Calculated properties

[hybrid DFT (HSE06)] Mg2Zn3Al2 (C2/m): computed band-gap energy = 0.00 eV
[HSEsol] Rb2In2As2O (C2/m), (010) surface plane, 10.7 Å film: computed band-gap energy = 1.33 eV
[vdW-DF-cx] Pd6Zn2B, film, in (111) orientation,, about 9 Å thick (on the ordered crystal's own axes), with Rh for the outermost Pd: computed band-gap energy = 0.00 eV
[hybrid DFT (HSE06)] Hf6ZnSn2, (10-10) film, about 13 Å thick (on the ordered crystal's own axes), with In for the outermost Sn: computed band-gap energy = 0.00 eV
[hybrid DFT (HSE06)] Y4Ru3Ni (I4/mmm): computed band-gap energy = 0.00 eV
[hybrid DFT (HSE06)] Ti5NbAl6 (Immm), (001) surface plane, 11.9 Å film: computed band-gap energy = 0.00 eV
[hybrid DFT (HSE06)] La8SiGe7 (Cm): computed band-gap energy = 0.00 eV
[optB88-vdW] ordered Zr0.5Ti0.5N (C2/m), (010) surface plane, 7.8 Å film: computed band-gap energy = 0.00 eV
[rev-vdW-DF2] ZrTaRu (I4mm): computed band-gap energy = 0.00 eV
[rMS-RPBEl] TaPd2Cu (P4/mmm): computed band-gap energy = 0.00 eV
[hybrid DFT (HSE06)] NaRuBi2O6 (P21/c), (001) surface plane, 16.0 Å film (remark: not the ground state): computed band-gap energy = 1.51 eV
[HSEsol] ZrNb2Mo2, film, in (001) orientation,, about 9 Å thick (on the ordered crystal's own axes), with Cr for the outermost Mo: computed band-gap energy = 0.00 eV
[DFT-PBEsol] Zr2Ge, film, in (100) orientation,, about 10 Å thick, with Sc for the outermost Zr: computed band-gap energy = 0.00 eV
[hybrid DFT (HSE06)] Rh4Ni2In2BC (I4/mmm): computed band-gap energy = 0.00 eV
[DFT (r2SCAN)] BiGaO3 (Pmc21), (010) surface plane, 5.9 Å film: computed band-gap energy = 2.01 eV
[HISS] V2CrMn (Fm-3m), (110) surface plane, 4.0 Å film: computed band-gap energy = 0.00 eV
[DFT (r2SCAN)] MgZrIrAl (F-43m): computed band-gap energy = 1.15 eV
[rVV10] FePbO3 (R-3): computed band-gap energy = 0.00 eV
[PBEsol+DMFT] CoNiInSb (P21), (100) surface plane, 9.7 Å film: computed band-gap energy = 0.00 eV
[DFT (r2SCAN)] CdIn4P4Se (R3m), (11-20) surface plane, 6.3 Å film: computed band-gap energy = 1.03 eV
[HISS] Ba2AgIn2 (C2/m), (010) surface plane, 5.2 Å film: computed band-gap energy = 0.00 eV
[PBEsol+D3] CuGa2AsSe2 (Cmc21), (010) surface plane, 3.4 Å film: computed band-gap energy = 1.45 eV
[hybrid DFT (HSE06)] TiNi3Al4 (I4/mmm), (100) surface, 9.7 Å film: computed band-gap energy = 0.00 eV
[optPBE-vdW] IrPt (I41/amd), (001) surface, 11.6 Å film: computed band-gap energy = 0.00 eV